theta-Al2Cu in I4/mcm, Ni substituting for Al, 25% Ni by HISS → density of states within about 0.4 eV of the Fermi energy 0.285 states/eV per atom
BaAl2Si2 in I4/mmm by OFR2 → density of states within about 0.4 eV of the Fermi energy 0.253 states/eV per atom
Rh3NiZn4 in P4/mmm by WC → density of states within about 0.4 eV of the Fermi energy 0.642 states/eV per atom
Hf3Te2 in I4/mmm, Mg_Hf (13-fold site), 1 of 15 replaced by mBEEF → density of states within about 0.4 eV of the Fermi energy 0.538 states/eV per atom
BaK2O9Ta3 in P-3m1, Nb_Ta (site 2 of 2), 1 of 6 replaced by PBEsol → density of states within about 0.4 eV of the Fermi energy 0.141 states/eV per atom
La2Ni9Si in Cmmm by vdW-DF3-opt2 → density of states within about 0.4 eV of the Fermi energy 0.928 states/eV per atom
Au2PtZn in P4mm, Cu_Zn, 1 of 8 replaced by HSE06 → density of states within about 0.4 eV of the Fermi energy 0.233 states/eV per atom
Cr3Mo5N8 in P3m1 by LDA → density of states within about 0.4 eV of the Fermi energy 0.557 states/eV per atom
Ba3Hf2O9Sc in P-3m1, Sn_Hf, 1 of 4 replaced by PBEsol → density of states within about 0.4 eV of the Fermi energy 0.628 states/eV per atom
Al8NiZr2 in P4/mmm, V_Al^{×} (site 2 of 3), cell size N_atoms = 33 by PBEsol → density of states within about 0.4 eV of the Fermi energy 0.354 states/eV per atom
In2GaV3C3Ge3, sheet by WC → density of states within about 0.4 eV of the Fermi energy 0.498 states/eV per atom
Ag7Au3Ga in P3, Cd_Ag (next to 7 Ag, 2 Au and 2 Ga), 1 of 21 replaced by HSE06 → density of states within about 0.4 eV of the Fermi energy 0.253 states/eV per atom
ordered In2.5Ga0.5N2Sb in Cm, As_N (site 3 of 4), with 8.33% arsenic by LDA → density of states within about 0.4 eV of the Fermi energy 0.173 states/eV per atom
Au2La3Mg3Pd in P31m by rSCAN → density of states within about 0.4 eV of the Fermi energy 0.822 states/eV per atom
CuPt9Sn2 in P4/mmm, Ga_Pt (site 4 of 4), 1 of 18 replaced by r2SCAN → density of states within about 0.4 eV of the Fermi energy 0.518 states/eV per atom
Sr2Ir3CuGa4 in P-4m2 by AM05 → density of states within about 0.4 eV of the Fermi energy 0.457 states/eV per atom
AgPt3 in P-6m2 by rev-vdW-DF2 → density of states within about 0.4 eV of the Fermi energy 1.141 states/eV per atom
MoNbSn4 in I4/mcm by r2SCAN → density of states within about 0.4 eV of the Fermi energy 0.564 states/eV per atom
Ag3Pt3Te8 in R-3m, Te_Ag^{×} (6-fold site), cell size N_atoms = 28 by HSEsol → density of states within about 0.4 eV of the Fermi energy 0.358 states/eV per atom
AlB2-type BaGa2 by HISS+SOC → density of states within about 0.4 eV of the Fermi energy 0.421 states/eV per atom
ordered Hf1.5Ti1.5Al0.5In0.5 in Pmm2 by r2SCAN → density of states within about 0.4 eV of the Fermi energy 0.883 states/eV per atom, energy relative to the composition-weighted average of Hf3Ti3Al2 and Hf3Ti3In2 in their Pmm2 forms 11.71 meV/atom
A15 Cr3Pt by optB86b-vdW → density of states within about 0.4 eV of the Fermi energy 1.400 states/eV per atom
Hf2TiV2S10 in P-3m1 by rVV10 → density of states within about 0.4 eV of the Fermi energy 0.400 states/eV per atom, spin polarization near the Fermi level 66.99 %, max. atomic spin moment ms 1.105 μ_B
La2Pd4Sb3Sc in P-4m2, Ag_Pd (site 2 of 3), with 12.5% silver by r2SCAN → density of states within about 0.4 eV of the Fermi energy 0.453 states/eV per atom